Simulation summary

## tetragonal ordered W<sub>0.25</sub>Mo<sub>0.75</sub> [P4/mmm]
PBE results
bulk modulus K: 276 GPa

## tetragonal ordered FeGa<sub>0.5</sub>Al<sub>0.5</sub> [P4/mmm]
MACE-MPA-0 (machine-learned potential) results
bulk modulus K: 126 GPa

## elemental silicon-III
PBE results
bulk modulus K: 82 GPa
lab value: bulk modulus 117 GPa (Si-III (bc8), pressure derivative fixed at 5, compression)

## hexagonal BAs (boron monoarsenide) [P-6m2]
GFN1-xTB (tight binding) results
bulk modulus K: 73 GPa
lab value: BAs (cubic, F-43m): bulk modulus 148 GPa

## PbSiC2 [P63mc]
PBE results
bulk modulus K: 133 GPa

## ScInN2 [R-3m]
PET-MAD-S 1.6 (machine-learned potential) results
bulk modulus K: 198 GPa

## monoclinic AlNbO<sub>4</sub> (aluminium niobate) [P2<sub>1</sub>/c]
SevenNet-0 (machine-learned potential) results
bulk modulus K: 253 GPa

## tetragonal MnCd<sub>3</sub> [P4/mmm]
PET-OMat-S (machine-learned potential) results
remark: doubtful: it relaxed to a cell whose proportions differ from the given one's by over 8%
bulk modulus K: 52 GPa